ScPtSi (Pnma), at the r2SCAN equilibrium geometry, lattice constants ordered b < a < c
functional: LAK
Sharvin conductance per unit area through the (111) plane: 0.496 ×10¹⁵ S/m²

Al₃Ir (P6₃/mmc)
functional: LAK
remark: not checked against measurements; the lattice has imaginary phonons at 295 K in one or more functionals
Sharvin conductance per unit area through the (0001) plane: 0.338 ×10¹⁵ S/m²
Sharvin conductance per unit area through the (101̄0) plane: 0.235 ×10¹⁵ S/m²
Sharvin conductance per unit area through the (112̄0) plane: 0.237 ×10¹⁵ S/m²
Sharvin conductance per unit area through the (101̄1) plane: 0.257 ×10¹⁵ S/m²
orientation-averaged ballistic conductance per unit area: 0.271 ×10¹⁵ S/m²

D022 VNi3 (I4/mmm), r2SCAN structure
functional: LAK
Sharvin conductance per unit area through the (001) plane: 0.628 ×10¹⁵ S/m²
Sharvin conductance per unit area through the (100) plane: 0.560 ×10¹⁵ S/m²
Sharvin conductance per unit area through the (110) plane: 0.597 ×10¹⁵ S/m²
Sharvin conductance per unit area through the (101) plane: 0.582 ×10¹⁵ S/m²
Sharvin conductance per unit area through the (111) plane: 0.608 ×10¹⁵ S/m²

RbAu₄In₆ (P6̄m2), at the r2SCAN equilibrium geometry
functional: HSE06
Sharvin conductance per unit area through the (0001) plane: 0.518 ×10¹⁵ S/m²
Sharvin conductance per unit area through the (101̄0) plane: 0.361 ×10¹⁵ S/m²
Sharvin conductance per unit area through the (112̄0) plane: 0.367 ×10¹⁵ S/m²
Sharvin conductance per unit area through the (101̄1) plane: 0.490 ×10¹⁵ S/m²

B27 titanium monosilicide
functional: TASK
remark: not checked against measurements
Sharvin conductance per unit area through the (111) plane: 0.239 ×10¹⁵ S/m²
orientation-averaged ballistic conductance per unit area: 0.236 ×10¹⁵ S/m²

antiperovskite Ca₃TlN, at the r2SCAN equilibrium geometry
functional: HSE06
Sharvin conductance per unit area through the (001) plane: 0.332 ×10¹⁵ S/m²
Sharvin conductance per unit area through the (110) plane: 0.433 ×10¹⁵ S/m²
Sharvin conductance per unit area through the (111) plane: 0.501 ×10¹⁵ S/m²

Ca₃AuN (Pm3̄m), at the r2SCAN equilibrium geometry
functional: r2SCAN+SOC
Sharvin conductance per unit area through the (001) plane: 0.219 ×10¹⁵ S/m²
Sharvin conductance per unit area through the (110) plane: 0.267 ×10¹⁵ S/m²
Sharvin conductance per unit area through the (111) plane: 0.291 ×10¹⁵ S/m²

Na₅Sn₂ (R3̄m), at the r2SCAN equilibrium geometry
functional: LAK
Sharvin conductance per unit area through the (0001) plane: 0.169 ×10¹⁵ S/m²
Sharvin conductance per unit area through the (101̄0) plane: 0.232 ×10¹⁵ S/m²
Sharvin conductance per unit area through the (112̄0) plane: 0.229 ×10¹⁵ S/m²
Sharvin conductance per unit area through the (101̄1) plane: 0.232 ×10¹⁵ S/m²

ZrCuSiAs (P4/nmm), r2SCAN structure
functional: LAK
Sharvin conductance per unit area through the (001) plane: 0.140 ×10¹⁵ S/m²
Sharvin conductance per unit area through the (100) plane: 0.288 ×10¹⁵ S/m²
Sharvin conductance per unit area through the (110) plane: 0.254 ×10¹⁵ S/m²
Sharvin conductance per unit area through the (101) plane: 0.275 ×10¹⁵ S/m²
Sharvin conductance per unit area through the (111) plane: 0.249 ×10¹⁵ S/m²

SrIrGe3 (I4mm), r2SCAN structure
functional: PBEsol
Sharvin conductance per unit area through the (001) plane: 0.441 ×10¹⁵ S/m²
Sharvin conductance per unit area through the (100) plane: 0.327 ×10¹⁵ S/m²
Sharvin conductance per unit area through the (110) plane: 0.322 ×10¹⁵ S/m²
Sharvin conductance per unit area through the (101) plane: 0.365 ×10¹⁵ S/m²
Sharvin conductance per unit area through the (111) plane: 0.341 ×10¹⁵ S/m²

epsilon-HfH2 (I4/mmm), r2SCAN structure
functional: HSE06
Sharvin conductance per unit area through the (001) plane: 0.407 ×10¹⁵ S/m²
Sharvin conductance per unit area through the (100) plane: 0.403 ×10¹⁵ S/m²
Sharvin conductance per unit area through the (110) plane: 0.385 ×10¹⁵ S/m²
Sharvin conductance per unit area through the (101) plane: 0.405 ×10¹⁵ S/m²
Sharvin conductance per unit area through the (111) plane: 0.399 ×10¹⁵ S/m²

CaMgPb (Pnma), at the r2SCAN equilibrium geometry, lattice constants ordered b < a < c
functional: r2SCAN+SOC
remark: its Fermi surface is small, so slight doping could change this greatly
Sharvin conductance per unit area through the (001) plane: 0.0544 ×10¹⁵ S/m²
Sharvin conductance per unit area through the (100) plane: 0.0382 ×10¹⁵ S/m²
Sharvin conductance per unit area through the (010) plane: 0.0508 ×10¹⁵ S/m²
Sharvin conductance per unit area through the (110) plane: 0.0471 ×10¹⁵ S/m²
Sharvin conductance per unit area through the (101) plane: 0.0492 ×10¹⁵ S/m²
Sharvin conductance per unit area through the (011) plane: 0.0508 ×10¹⁵ S/m²

ZrSi2-type LuGe₂
functional: LAK
remark: not checked against measurements
Sharvin conductance per unit area through the (111) plane: 0.630 ×10¹⁵ S/m²
orientation-averaged ballistic conductance per unit area: 0.577 ×10¹⁵ S/m²

BaNb₄O₆ (P4/mmm), at the r2SCAN equilibrium geometry
functional: HSE06
Sharvin conductance per unit area through the (001) plane: 0.224 ×10¹⁵ S/m²
Sharvin conductance per unit area through the (100) plane: 0.283 ×10¹⁵ S/m²
Sharvin conductance per unit area through the (110) plane: 0.243 ×10¹⁵ S/m²
Sharvin conductance per unit area through the (101) plane: 0.282 ×10¹⁵ S/m²
Sharvin conductance per unit area through the (111) plane: 0.259 ×10¹⁵ S/m²

LuPtSn (P6̄2m), at the r2SCAN equilibrium geometry
functional: HSE06
Sharvin conductance per unit area through the (0001) plane: 0.402 ×10¹⁵ S/m²
Sharvin conductance per unit area through the (101̄0) plane: 0.182 ×10¹⁵ S/m²
Sharvin conductance per unit area through the (112̄0) plane: 0.176 ×10¹⁵ S/m²
Sharvin conductance per unit area through the (101̄1) plane: 0.375 ×10¹⁵ S/m²

Y₃Cu₄Sn₄ (Immm), relaxed using the r2SCAN functional, a the shortest axis and c the longest
functional: r2SCAN+SOC
Sharvin conductance per unit area through the (111) plane: 0.257 ×10¹⁵ S/m²

face-centered cubic potassium, at the r2SCAN equilibrium geometry
functional: HSE06
Sharvin conductance per unit area through the (001) plane: 0.326 ×10¹⁵ S/m²
Sharvin conductance per unit area through the (110) plane: 0.327 ×10¹⁵ S/m²
Sharvin conductance per unit area through the (111) plane: 0.326 ×10¹⁵ S/m²

Pd₅InSe (P4/mmm), at the r2SCAN equilibrium geometry
functional: r2SCAN+SOC
Sharvin conductance per unit area through the (001) plane: 0.373 ×10¹⁵ S/m²
Sharvin conductance per unit area through the (100) plane: 0.354 ×10¹⁵ S/m²
Sharvin conductance per unit area through the (110) plane: 0.398 ×10¹⁵ S/m²
Sharvin conductance per unit area through the (101) plane: 0.386 ×10¹⁵ S/m²
Sharvin conductance per unit area through the (111) plane: 0.400 ×10¹⁵ S/m²

Mo3B2 (P4/mbm), r2SCAN structure
functional: LAK
Sharvin conductance per unit area through the (001) plane: 0.812 ×10¹⁵ S/m²
Sharvin conductance per unit area through the (100) plane: 0.903 ×10¹⁵ S/m²
Sharvin conductance per unit area through the (110) plane: 0.870 ×10¹⁵ S/m²
Sharvin conductance per unit area through the (101) plane: 0.809 ×10¹⁵ S/m²
Sharvin conductance per unit area through the (111) plane: 0.817 ×10¹⁵ S/m²

L12 Pt3Ag (Pm-3m)
functional: LAK
remark: not checked against measurements
Sharvin conductance per unit area through the (001) plane: 1.05 ×10¹⁵ S/m²
Sharvin conductance per unit area through the (110) plane: 1.05 ×10¹⁵ S/m²
Sharvin conductance per unit area through the (111) plane: 1.03 ×10¹⁵ S/m²
orientation-averaged ballistic conductance per unit area: 1.05 ×10¹⁵ S/m²

CsAuCl3 (Pm-3m), r2SCAN structure
functional: LAK
remark: without dispersion, so weakly bound layers or chains may lie too far apart
Sharvin conductance per unit area through the (001) plane: 0.211 ×10¹⁵ S/m²
Sharvin conductance per unit area through the (110) plane: 0.248 ×10¹⁵ S/m²
Sharvin conductance per unit area through the (111) plane: 0.257 ×10¹⁵ S/m²

Pd16S7 (I-43m), r2SCAN structure
functional: HSE06
Sharvin conductance per unit area through the (001) plane: 0.236 ×10¹⁵ S/m²
Sharvin conductance per unit area through the (110) plane: 0.248 ×10¹⁵ S/m²
Sharvin conductance per unit area through the (111) plane: 0.255 ×10¹⁵ S/m²

Na₂AuSn₃ (P6₃/mmc), at the r2SCAN equilibrium geometry
functional: HSE06
Sharvin conductance per unit area through the (0001) plane: 0.0986 ×10¹⁵ S/m²
Sharvin conductance per unit area through the (101̄0) plane: 0.0980 ×10¹⁵ S/m²
Sharvin conductance per unit area through the (112̄0) plane: 0.102 ×10¹⁵ S/m²
Sharvin conductance per unit area through the (101̄1) plane: 0.0961 ×10¹⁵ S/m²

Zr₂Ni₃Si₄ (Cmce), r2SCAN cell and atomic positions, with b > c > a
functional: PBEsol
Sharvin conductance per unit area through the (001) plane: 0.376 ×10¹⁵ S/m²
Sharvin conductance per unit area through the (100) plane: 0.436 ×10¹⁵ S/m²
Sharvin conductance per unit area through the (010) plane: 0.251 ×10¹⁵ S/m²
Sharvin conductance per unit area through the (110) plane: 0.426 ×10¹⁵ S/m²
Sharvin conductance per unit area through the (101) plane: 0.417 ×10¹⁵ S/m²
Sharvin conductance per unit area through the (011) plane: 0.360 ×10¹⁵ S/m²

SrPdGa₃ (Cmcm), structure optimized with r2SCAN, axes chosen so that b > a > c
functional: LAK
Sharvin conductance per unit area through the (111) plane: 0.353 ×10¹⁵ S/m²

dinickel silicide (Ni₂Si) (Pnma), at the r2SCAN equilibrium geometry, lattice constants ordered b < a < c
functional: r2SCAN
Sharvin conductance per unit area through the (111) plane: 0.664 ×10¹⁵ S/m²

Mo₂OsB₂ (Pnnm), structure optimized with r2SCAN, axes chosen so that b > a > c
functional: r2SCAN
Sharvin conductance per unit area through the (111) plane: 0.679 ×10¹⁵ S/m²

L21 Pd₂ZrAl
functional: RPBE
remark: not checked against measurements; the lattice has imaginary phonons at 295 K in one or more functionals
Sharvin conductance per unit area through the (001) plane: 0.595 ×10¹⁵ S/m²
Sharvin conductance per unit area through the (110) plane: 0.657 ×10¹⁵ S/m²
Sharvin conductance per unit area through the (111) plane: 0.707 ×10¹⁵ S/m²
orientation-averaged ballistic conductance per unit area: 0.661 ×10¹⁵ S/m²

ScPtZn (Cmcm), r2SCAN cell and atomic positions, with b > c > a
functional: LAK
Sharvin conductance per unit area through the (111) plane: 0.610 ×10¹⁵ S/m²

WAlB (Cmcm)
functional: r2SCAN+SOC
remark: not checked against measurements
Sharvin conductance per unit area through the (111) plane: 0.337 ×10¹⁵ S/m²
orientation-averaged ballistic conductance per unit area: 0.292 ×10¹⁵ S/m²

B2 RuGa (Pm3̄m)
functional: TASK
remark: not checked against measurements
Sharvin conductance per unit area through the (001) plane: 1.23 ×10¹⁵ S/m²
Sharvin conductance per unit area through the (110) plane: 1.30 ×10¹⁵ S/m²
Sharvin conductance per unit area through the (111) plane: 1.30 ×10¹⁵ S/m²
orientation-averaged ballistic conductance per unit area: 1.28 ×10¹⁵ S/m²

titanium tin carbide MAX phase (P6₃/mmc), at the r2SCAN equilibrium geometry
functional: r2SCAN+SOC
Sharvin conductance per unit area through the (0001) plane: 0.306 ×10¹⁵ S/m²
Sharvin conductance per unit area through the (101̄0) plane: 0.638 ×10¹⁵ S/m²
Sharvin conductance per unit area through the (112̄0) plane: 0.639 ×10¹⁵ S/m²
Sharvin conductance per unit area through the (101̄1) plane: 0.640 ×10¹⁵ S/m²